Computed values

formula & case & functional & remark & shortest edge of the pseudocubic cell [Å] & middle edge of the pseudocubic cell [Å] & longest edge of the pseudocubic cell [Å] \\
\hline
P42/nmc tetragonal ZrO$_{2}$, Ga on 6.25% of cation sites, compensating O vacancies on 1.56% of O sites & -1% biaxial strain relative to the polar phase's (001) plane, lowest-energy orientation for this phase, one Zr$_{30}$Ga$_{2}$O$_{63}$ SQS cell & r2SCAN & not checked against measurements & 5.011 & 5.102 & 5.228 \\
monoclinic Hf$_{0.25}$Zr$_{0.75}$O$_{2}$ (P21/c) with uncompensated O vacancies on 4.69% of O sites & unstressed, disorder represented by a single Zr$_{24}$Hf$_{8}$O$_{61}$ quasirandom cell & LDA & not checked against measurements & 5.065 & 5.177 & 5.202 \\
tetragonal (P42/nmc) HfO2 with Ni on 3.12% of the cation sites and compensating vacancies on 1.56% of the O sites & stress-free, one quasi-random Hf31NiO63 cell & PBEsol & not checked against measurements; the tetragonal cell is distorted, and is tetragonal only on average & 5.056 & 5.057 & 5.153 \\
Ge-doped monoclinic Hf$_{0.5}$Zr$_{0.5}$O$_{2}$ (P21/c) with 6.25% of cation sites substituted & +2% biaxial strain relative to the polar phase's (111) plane, lowest-energy orientation for this phase, one Hf$_{15}$Zr$_{15}$Ge$_{2}$O$_{64}$ SQS cell & PBEsol & not checked against measurements & 4.940 & 5.133 & 5.284 \\
monoclinic HfO$_{2}$ (P21/c) with uncompensated O vacancies on 3.12% of O sites & lattice-matched to the (001) plane of the polar phase at -2% biaxial strain, in its own lowest-energy orientation, Hf$_{32}$O$_{62}$ supercell & r2SCAN+rVV10 & not checked against measurements & 4.915 & 5.126 & 5.319 \\
polar orthorhombic (Pca21) ZrO$_{2}$ with Ge on 6.25% of the cation sites & -2% biaxial strain relative to the polar phase's (001) plane, lowest-energy orientation for this phase, one Zr$_{30}$Ge$_{2}$O$_{64}$ SQS cell & PBEsol & not checked against measurements & 4.932 & 5.173 & 5.287 \\
antipolar orthorhombic ZrO$_{2}$ (space group Pbca) with substitutional germanium at 3.12% of cation sites and charge-uncompensated vacancies at 1.56% of O sites & unstressed, disorder represented by a single Zr$_{31}$GeO$_{63}$ quasirandom cell & PBEsol & not checked against measurements & 5.018 & 5.086 & 5.255 \\
monoclinic (P21/c) Hf0.5Zr0.5O2 with In on 12.5% of the cation sites and Nb on 12.5% of the cation sites & stress-free, one quasi-random Hf12Zr12In4Nb4O64 cell & PBEsol & not checked against measurements & 5.104 & 5.185 & 5.281 \\
P42/nmc tetragonal Hf$_{0.5}$Zr$_{0.5}$O$_{2}$, Fe on 6.25% of cation sites, compensating O vacancies on 1.56% of O sites & unstressed, disorder represented by a single Hf$_{15}$Zr$_{15}$Fe$_{2}$O$_{63}$ quasirandom cell & PBEsol & not checked against measurements & 5.058 & 5.065 & 5.165 \\
orthorhombic antipolar HfO$_{2}$ (space group No. 61, Pbca) containing ytterbium on 12.5% of its cation sites and charge-balancing oxygen vacancies on 3.12% of its O sites & unstressed, disorder represented by a single Hf$_{28}$Yb$_{4}$O$_{62}$ quasirandom cell & LDA & not checked against measurements & 4.988 & 5.052 & 5.187 \\
orthorhombic antipolar ZrO$_{2}$ (space group No. 61, Pbca) containing aluminum on 6.25% of its cation sites and charge-balancing oxygen vacancies on 1.56% of its O sites & unstressed, disorder represented by a single Zr$_{30}$Al$_{2}$O$_{63}$ quasirandom cell & r2SCAN+rVV10 & not checked against measurements & 5.020 & 5.077 & 5.228 \\
tetragonal HfO$_{2}$ in P42/nmc with Sc at 6.25% of the cation sites, compensating O vacancies at 1.56% and non-compensating O vacancies at 3.12% of the O sites & unstressed, disorder represented by a single Hf$_{30}$Sc$_{2}$O$_{61}$ quasirandom cell & HSE06 & not checked against measurements; the tetragonal cell is distorted, and is tetragonal only on average & 5.056 & 5.092 & 5.153 \\
orthorhombic antipolar Hf$_{0.5}$Zr$_{0.5}$O$_{2}$ (space group No. 61, Pbca) containing gadolinium on 6.25% of its cation sites and charge-balancing oxygen vacancies on 1.56% of its O sites & -3% biaxial strain relative to the polar phase's (111) plane, lowest-energy orientation for this phase, one Hf$_{15}$Zr$_{15}$Gd$_{2}$O$_{63}$ SQS cell & r2SCAN+rVV10 & not checked against measurements & 4.978 & 5.040 & 5.202 \\
monoclinic (P21/c) Hf0.5Zr0.5O2 with Sc on 3.12% of the cation sites and P on 3.12% of the cation sites & stress-free, one quasi-random Hf15Zr15ScPO64 cell & PBEsol & not checked against measurements & 5.127 & 5.158 & 5.308 \\
P42/nmc-phase ZrO$_{2}$ whose cation sites are 3.12% Nb and whose anion sites are 1.56% N & unstressed, disorder represented by a single Zr$_{31}$NbO$_{63}$N quasirandom cell & r2SCAN+rVV10 & not checked against measurements & 5.080 & 5.080 & 5.203 \\
antipolar orthorhombic (Pbca) ZrO2 with Gd on 6.25% of the cation sites, Si on 3.12% of the cation sites and compensating vacancies on 1.56% of the O sites & stress-free, one quasi-random Zr29Gd2SiO63 cell & r2SCAN & not checked against measurements & 5.075 & 5.126 & 5.270 \\